DFT results

HSE06 run on CuPd3Au2Sn8 in Pm, no. 6 finished: V/N = 21.8 Å³/atom
PET-OMAD-S (machine-learned potential) run on Sn6TeSe in Pmm2, no. 25, under biaxial strain of +0.8% in the (010) plane finished: V/N = 28.2 Å³/atom